1. P42/nmc tetragonal ZrO<sub>2</sub> containing 3.12% silicon and 3.12% titanium on the metal sites, stress-free, one quasi-random Zr30SiTiO64 cell: PBEsol (remark: the same calculation in r2SCAN+rVV10 missed its lab check) mean static k value at fixed strain 48.0, minimum principal value of the static relative permittivity tensor at fixed strain 21.1, intermediate principal static dielectric constant (strain-clamped) 55.3, highest principal static k value at fixed strain 67.5
2. a shorted capacitor of wurtzite Al0.67Sc0.33N (0001) between Ti-ended TiN(111) electrodes, 8 cation planes thick, ordered alloy with zigzag chains of the rarer cation, rock-salt TiN strained to fit the film, single domain, with In in place of all the outermost cations at its top interface, polarized toward the top interface: PBEsol with a finer k-mesh on r²SCAN+rVV10 geometries (remark: the same calculation in HSE06 missed its lab check; the electrode is strained by up to 5.6%; an interface reacted) n-type SBH (polarization away from the interface) 0.32 eV, Schottky barrier for electrons Φ<sub>Bn</sub> (P toward the contact) 0.82 eV, hole barrier Φ<sub>h</sub> at the interface with negative bound polarization charge 2.42 eV, hole barrier height for polarization directed toward the interface 1.91 eV
3. Gd-substituted polar orthorhombic Hf<sub>0.5</sub>Zr<sub>0.5</sub>O<sub>2</sub> with Gd on 12.5% of cation sites and 3.12% of the O sites vacant to compensate it, clamped to the polar phase's (001) plane at +2% biaxial strain, in its own lowest orientation, one quasi-random Hf14Zr14Gd4O62 cell: r2SCAN (remark: not checked against measurements) shortest cell edge in the pseudocubic setting 5.046 Å, intermediate-length cell edge in the pseudocubic setting 5.200 Å, longest pseudocubic lattice constant 5.391 Å
4. β-Si3N4(0001) with 6.0 NH2 and 6.0 NH per nm², O atom (bonded to C and Ti; accepting an H bond from N; one of 4 alike) of intact adsorbed Ti(OMe)4, coverage 0.67 per nm²: r²SCAN ΔSCF on r²SCAN+rVV10 geometries (remark: its lab check passed, but had no case like this) O 1s binding energy (referenced to the vacuum level of the adsorbate-free surface, calibrated to one measured line) 535.25 eV
5. V_N near the Al<sub>2</sub>O<sub>3</sub>/Al<sub>0.25</sub>Ga<sub>0.75</sub>N(0001) interface, 6.1 Å into the Al0.25Ga0.75N from interface 2, the N face, (000-1), of Al0.25Ga0.75N against Al2O3, at a site bonded to 4 Ga: HSE06 (remark: one site in one model) total spin magnetisation in charge state +1 0.00 μ_B, d<sub>min</sub>(Ga–Ga) across the vacancy, q = +1 3.08 Å
6. amorphous In-Ga-Zn oxide (In:Ga:Zn = 2:1:3), Ga atom (bonded to 4 O; 3.62 Å from the defect) at interstitial H (charge +1; as a hydroxyl; nearest metals In at 2.5 Å, In at 2.7 Å, In at 2.8 Å, Zn at 2.9 Å and Zn at 3.1 Å): LAK on r²SCAN geometries (remark: such values missed their lab check; a learned potential made the glass) ⁷¹Ga quadrupolar coupling constant C_Q 12.4 MHz
7. AlOs (Pm-3m), Co diffusion by exchange with a vacancy, on Al's site, paired with a vacancy of Al: PBEsol on r²SCAN geometries (remark: not checked against measurements; in the lowest pair an atom of Os has filled the Al vacancy and left its own site empty) impurity–vacancy binding energy (positive if attractive) 0.33 eV
8. a single Ru adatom at a B step (with a triangular microfacet) of Ag(111): transition-state theory on r²SCAN+rVV10 (remark: this method missed its lab check on barriers; the adatom is metastable, as it's lower once it enters or rearranges the surface; the prefactor is assumed, and may be tenfold off; only a scale, as the barrier is under 3 kT) k<sub>ex</sub>,down per path (T = 25 °C) 5.8e+11 s⁻¹, k<sub>ex</sub>,down per path (T = 100 °C) 7.2e+11 s⁻¹, k<sub>ex</sub>,down per path (T = 250 °C) 9.1e+11 s⁻¹, k<sub>ex</sub>,down per path (T = 400 °C) 1e+12 s⁻¹
9. gas-phase dissociative ionization e⁻ + ZnCl2(NHMe2) → ZnCl2 + HNMe2⁺ + 2 e⁻: CCSD(T)//ωB97X-D3(BJ) (remark: not checked against measurements) 0 K thermochemical threshold energy 9.46 eV
10. aqueous-phase reaction of HF with SiH<sub>2</sub>(SiH<sub>3</sub>)-SiH<sub>3</sub> (Si cluster model) that breaks the Si-Si bond, 4 further explicit waters, etchant at 1 mol/L, direct path with no adduct: PBE0-D3(BJ)/SMD//B3LYP-D4 (remark: this method missed its lab check) relative Gibbs energy of the pre-reactive complex (25 °C, separated reactants as zero) 30.0 kJ/mol, ΔG‡ relative to separated reactants (Si-F forming, Si-Si breaking, 3 H transfers, 25 °C) 112.5 kJ/mol, ΔG<sub>PC</sub> relative to isolated reactants (T = 25 °C) -17.5 kJ/mol
11. Ru2Si (Pnma), free-standing 0.2 nm thick (010) film, 1 atomic layer: PBEsol on rescaled r²SCAN geometries highest atom-resolved magnetic moment 1.50 μ_B, lowest signed atom-resolved magnetic moment (positive along the largest moment) -0.06 μ_B, signed sum of atomic magnetic moments in the 6-atom cell 5.23 μ_B
12. cubic Y<sub>2</sub>O<sub>3</sub> (Ia-3), complex formed by Zr substituting for Y and interstitial O, charge 0, spin 1/2, on the Y site with 6 O at a mean 2.28 Å, about C1 symmetry, nucleus: O with 1 Zr at 2.12 Å, 1 O at 2.17 Å and 3 Y at 2.30 to 2.52 Å, part of the defect and with the most spin: HSE06 (remark: this charge is never the stable one) PAW-sphere p spin population of the atom 0.509 electrons
13. short-circuited Pt(001)/PbTiO<sub>3</sub>(001)/Pt(001) capacitor with a tetragonal P4mm film, 17 cation planes thick, ending in PbO, fcc Pt strained to fit the film, abrupt single-domain model, with Ba in place of all the outermost cations at its top interface, polarized away from the top interface: HSE06 band edges on the r²SCAN+rVV10 line-up (remark: this method missed its lab check) n-type SBH (polarization away from the interface) 2.03 eV, Schottky barrier for electrons Φ<sub>Bn</sub> (P toward the contact) 1.41 eV, hole barrier Φ<sub>h</sub> at the interface with negative bound polarization charge 0.90 eV, hole barrier height for polarization directed toward the interface 1.52 eV
14. reaction Ir(C2H4)2(Cp)* + H* → Ir(C2H4)2* + CpH* on Ir(211) precovered with 5.5 H per nm², 1.82 nm² cell: RPBE//rev-vdW-DF2 (remark: an adsorbate's ring lies on the surface, and has nearly left its metal; an earlier saddle may be higher) activation energy relative to the separately adsorbed reactants 0.50 eV
15. diffusion of the pair of substitutional Cu and a vacancy on Ta sites along the (10-13) twin boundary in WC-type TaN: PBEsol (remark: not checked against measurements) migration barrier along [1-210] 2.36 eV, migration barrier along [30-3-2] 5.68 eV
16. clean (110) surface of molybdenum, Co atom (in C5H5Co; bonded to 5 C, and to 4 Mo of the surface) of the adsorbed product of the step CoCp2 → Co(C5H5)* + C5H5*, coverage 0.89 per nm²: RPBE ΔSCF on r²SCAN+rVV10 geometries (remark: its lab check passed, but had no case like this; its calibration, in a metal, may not carry over; the product may have lower forms; less sure for a transition metal in a compound) Co 2p3/2 binding energy (referenced to the Fermi level, calibrated to one measured line) 778.60 eV
17. ZnO(0001) (wurtzite, hydroxylated, 5.6 bridging OH/nm²), surface O atom (bonded to H and 2 Zn; 0.1 Å above the adsorbate-free surface's top heavy atom) beside the adsorbed product of the step OH* + AcOH → OAc* + H2O, coverage 0.92 per nm²: r²SCAN ΔSCF on r²SCAN+rVV10 geometries (remark: the slab has an unscreened polarization field; the product may have lower forms) screening component of the substrate-referenced oxygen 1s binding-energy shift 1.03 eV
18. ZrHfO<sub>4</sub> (Pc), complex formed by W substituting for Hf and the H interstitial, net spin 2 μB at charge -1 and 1 μB at charge -2, in a metastable form at charge -2: DD-r²SCAN (remark: the host also self-traps holes; such values missed their lab check) E<sub>em</sub>^vert (h⁺ capture, initial q = -2) 3.94 eV
19. MgO (Fm-3m), complex formed by N substituting for O and Ti substituting for Mg, charge +2, spin 1/2, about C2v symmetry, nucleus: O with 6 Mg at 2.09 to 2.16 Å, 2.91 Å from the atom with the most spin, mean of 2 alike: PBEsol on HSE06 geometries ¹⁷O A<sub>iso</sub> -6.31 MHz, uniaxial hyperfine constant b of the oxygen-17 nucleus (A∥ = a + 2b) -12.4 MHz, quadrupolar coupling constant χ of oxygen-17 -1.38 MHz, net spin within the atom's Voronoi cell 0.078 electrons
20. Cu_2 on clean Si(100)-p(2×2) with buckled dimers, lowest form found, unreacted with the surface: HSE06+D3(BJ)//r²SCAN+rVV10 (remark: the same calculation in r2SCAN+rVV10 missed its lab check; may include a change of the surface itself; an atom lies within the surface; includes the cost of raising sunken adatoms to the surface; the intact adatom is only metastable) binding energy per atom relative to isolated adatoms (positive = bound) 0.18 eV, detachment energy of one atom to an isolated adatom 0.36 eV
21. SiH<sub>3</sub>CH<sub>3</sub>(a) → CH<sub>3</sub>(a) + SiH<sub>3</sub>(a) on Si-terminated NiSi<sub>2</sub>(111) with 5.2 adsorbed CH<sub>2</sub>CHCH<sub>2</sub> per nm², 1.15 nm² cell: RPBE//rev-vdW-DF2 (remark: the surface itself rearranges; the layer has a lower arrangement that the search missed; the barrier may be too high, as the path starts above the reactants' lowest state; the layer rearranges into a higher form than its reference, and a lower one may exist; the search may have missed a lower arrangement of the layer; the reactant is unbound in this method, so this means little) E<sub>TS</sub> − E<sub>IS</sub>, with the adsorbed reactant as initial state 4.12 eV
22. alpha-quartz SiO<sub>2</sub>, complex formed by Sn substituting for Si and the Cu interstitial, charge 0, spin 1/2, about C1 symmetry, nucleus: O with 1 Si at 1.61 Å, 1 Cu at 2.05 Å and 1 Sn at 2.11 Å, 2.11 Å from the atom with the most spin: r²SCAN on HSE06 geometries (remark: this charge is never the stable one) quadrupolar coupling constant χ of oxygen-17 -2.63 MHz, net spin within the atom's Voronoi cell 0.156 electrons
23. a-InZnO (In:Zn = 2:1), O atom (bonded to 1 In and 3 Zn; 3.24 Å from the defect) at an O vacancy with one H 2.8 Å away (charge -1; as H on metal; the missing O was bonded to 3 In; the metals nearest to the vacant site are In at 1.4 Å, Zn at 2.0 Å, Zn at 2.4 Å, In at 2.5 Å and Zn at 3.2 Å): r2SCAN (remark: such values missed their lab check; a learned potential made the glass; the structure isn't a minimum in HSE06; it may ionize in a larger cell; metals trap two of the electrons, and in HSE06 such forms are almost never as stable as charge +1) ¹⁷O quadrupolar coupling constant C_Q -3.32 MHz, asymmetry η<sub>Q</sub> of the quadrupole coupling tensor 0.55
24. extra nickel atom in a low-density model of amorphous SiO<sub>2</sub>, charge +1, mean over cells: r²SCAN+rVV10 on r²SCAN geometries (remark: not checked against measurements; the glass is a bond-switching model) effective migration barrier over 10 Å, measured from the lowest site 0.90 eV
25. amorphous-phase Zn<sub>2</sub>SiO<sub>4</sub>, reaction Zn-O + H2 → Zn-H + H-O of one molecule with one Zn-O bond, at one 2.07 Å bond picked as typical, with the attacked Zn bonded to 5 O, and the leaving O to 1 Si and 3 Zn at angles of 96°, 117° and 121° to the bond, before the molecule comes: r²SCAN+rVV10 (remark: a learned potential made the glass) Bader atomic charge Q of the attacked zinc centre 1.36 e, Bader charge of the leaving oxygen -1.48 e
26. Cu (Fm-3m), (100) cleavage through a layer of substitutional Te on Cu sites, 3.92 Te per nm² or 1 per 4 primitive cells of the plane, neutral cell, cut between atomic planes 1.79 Å apart: RPBE on rescaled r²SCAN geometries (remark: not checked against measurements) change in unrelaxed cleavage energy per Te atom with respect to the pristine crystal -1.46 eV, ideal cleavage strength (rigid separation, estimated at the opening where the r2SCAN stress peaks) 12.5 GPa, peak traction change Δσ<sub>max</sub>/σ<sub>max</sub>,0 relative to the pure crystal (estimated at the r²SCAN peak opening) -31.4 %
27. gaseous BCl2(hfac), name: dichloro(hexafluoroacetylacetonato)borane: PBE0-D3(BJ)//ωB97X-D3(BJ) (remark: not checked against measurements) vertical ionization energy 10.50 eV, adiabatic IE 9.88 eV, vertical EA 2.51 eV, adiabatic electron affinity E<sub>ea</sub> 3.06 eV, vertical detachment energy (VDE) of the anion 3.56 eV
28. a-GaZnO (Ga:Zn = 5:1), Ga atom (bonded to 4 O; 2.48 Å from the defect) at interstitial H (charge +1; as a hydroxyl; nearest metals Ga at 2.4 Å, Ga at 2.5 Å, Ga at 2.7 Å, Ga at 3.1 Å and Ga at 3.4 Å): r2SCAN (remark: not checked against measurements; a learned potential made the glass; includes a lasting rearrangement of the glass; without the cell's charged background, about 0.2 eV higher per unit of positive charge; with the core hole its sign may differ) Ga 1s binding energy shift in the initial-state approximation, relative to the Ga mean in the pristine film 0.15 eV, initial-state Ga 1s core-level binding energy shift relative to the same atom in the defect-free structure 0.21 eV
29. beta-Ga<sub>2</sub>O<sub>3</sub>, complex formed by Si substituting for Ga and Zn substituting for Ga, charge 0, on the Ga site with 4 O at 1.84 to 1.87 Å, atom: Si with 4 O at 1.62 to 1.67 Å, part of the defect: HSE06 ΔSCF on r²SCAN geometries (remark: such values missed their lab check; the frozen core may make Si's shifts 10 to 20% too large) ΔE<sub>B</sub>(Si 2p) relative to Si_Ga (q = +1) -0.53 eV
30. gas-phase proton-transfer reaction Al(CH<sub>3</sub>)<sub>2</sub>Cl + HBr → Al(CH<sub>3</sub>)<sub>2</sub>Br + HCl: PW6B95-D3(BJ)//ωB97X-D3(BJ) Δ<sub>r</sub>H(298 K) 1.0 kJ/mol
31. BN (F-43m), Ni on B's site, net spin 2 μB at charge -1 and 1 μB at charge -2: DD-r²SCAN (remark: such values missed their lab check) full width at half maximum of the emission band at 0 K for hole capture at charge -2 0.52 eV
32. a-InGaZnO<sub>4</sub> (6.9 OH/nm²), band of the Ga-O stretch of O bonded to Ga and Si (mixed with the Si-O stretch of O bonded to Ga and Si; 2 modes per cell) at the reacting site after the step O-H* + O-SiH2(NHtBu)* → (O)2SiH2* + tBuNH2 (earlier: SiH2(NHtBu)2 binds at O-H and loses NHtBu as tBuNH2), 1.2 nm² cell: PBEsol (remark: not checked against measurements; one small patch, and a learned potential made the glass; the product may have lower forms; rough, from few k-points) IR intensity per cell summed over both in-plane directions 74 km/mol